Calculated properties

Q: What does DD-PBE0 on HSE06 geometries give for Al on Si's site next to interstitial Co in diamond cubic Si in Fd-3m (charge 0, spin 1, about C3v symmetry, nucleus: Si with 4 Si at 2.35 to 2.36 Å, 4.58 Å from the atom with the most spin, mean of 3 alike) (remark: the isotropic part lacks core polarization)?
A: The ²⁹Si a_iso is -3.97 MHz and the anisotropic ²⁹Si hyperfine constant b (A∥ = a + 2b) is -0.68 MHz.